PBEsol run on In3Al2N3As2 [Cm], neutral In vacancy (site 1 of 3), 30-atom cell finished: density of states N(E) averaged over approximately E_F ± 0.4 eV = 0.217 states/eV per atom
r2SCAN run on ZrPd2Au [I4/mmm] finished: density of states N(E) averaged over approximately E_F ± 0.4 eV = 0.326 states/eV per atom
HSE06 run on Ag7Cu2 [C2/m], neutral Cu vacancy, 36-atom cell finished: density of states N(E) averaged over approximately E_F ± 0.4 eV = 0.245 states/eV per atom
vdW-DF3-opt2 run on orthorhombic SrCuO2 [#63], tungsten incorporated on the copper sublattice, 25% W doping finished: density of states N(E) averaged over approximately E_F ± 0.4 eV = 0.202 states/eV per atom
HSE06 run on hexagonal Pt2Si3 [#194] finished: density of states N(E) averaged over approximately E_F ± 0.4 eV = 0.218 states/eV per atom
PBEsol run on hexagonal HfRh3Ge2 [#194] finished: density of states N(E) averaged over approximately E_F ± 0.4 eV = 0.337 states/eV per atom
HISS run on tetragonal Ga2Al [#123] finished: density of states N(E) averaged over approximately E_F ± 0.4 eV = 0.329 states/eV per atom
rVV10 run on monoclinic Ta3WS7Se [#8], chlorine incorporated on the sulfur sublattice (site 2 of 7), 1 in every 21 substituted finished: density of states N(E) averaged over approximately E_F ± 0.4 eV = 0.504 states/eV per atom
MS-PBEl run on PtVMoSe6, freestanding sheet finished: density of states N(E) averaged over approximately E_F ± 0.4 eV = 0.397 states/eV per atom
optB88-vdW run on orthorhombic TaPtTe5 [#63] finished: density of states N(E) averaged over approximately E_F ± 0.4 eV = 0.285 states/eV per atom
HSE03 run on Sn8Si7C [P1], neutral Sn-on-Si antisite (site 7 of 7), 32-atom cell finished: density of states N(E) averaged over approximately E_F ± 0.4 eV = 0.109 states/eV per atom
HSE06 run on rhombohedral Mn3Fe4 [#146] finished: density of states N(E) averaged over approximately E_F ± 0.4 eV = 0.467 states/eV per atom, spin polarisation of the electronic states near the Fermi level = -65.22 %, highest spin magnetic moment among all atomic sites = 3.591 μB
HSE06 run on trigonal Co7Ni2 [#162] (remark: doubtful: the cells may be in different spin or electronic states, so their differences needn't come from the stated change) finished: density of states N(E) averaged over approximately E_F ± 0.4 eV = 0.343 states/eV per atom, spin polarisation of the electronic states near the Fermi level = -54.65 %, highest spin magnetic moment among all atomic sites = 2.042 μB
PBEsol run on Co2Ni2Cu3 [C2/m] finished: density of states N(E) averaged over approximately E_F ± 0.4 eV = 0.933 states/eV per atom, spin polarisation of the electronic states near the Fermi level = -58.69 %, highest spin magnetic moment among all atomic sites = 1.584 μB
rVV10 run on trigonal Hf2Ti2SSe7 [#156] finished: density of states N(E) averaged over approximately E_F ± 0.4 eV = 0.294 states/eV per atom
PBEsol run on orthorhombic Zr2Sn [#62], neutral zirconium vacancy defect (site 1 of 2), 24-atom host supercell finished: density of states N(E) averaged over approximately E_F ± 0.4 eV = 0.904 states/eV per atom